Computed values

epsilon-niobium nitride (P6₃/mmc, #194)
functional: r2SCAN
optical reflectivity R at 450 nm: 43 %
optical reflectivity R at 550 nm: 50 %
optical reflectivity R at 633 nm: 48 %
optical reflectivity R at 650 nm: 47 %

tetragonal Pd₅ScTe (P4/mmm, #123)
functional: r2SCAN
optical reflectivity R at 450 nm: 53 %
optical reflectivity R at 550 nm: 58 %
optical reflectivity R at 633 nm: 62 %
optical reflectivity R at 650 nm: 63 %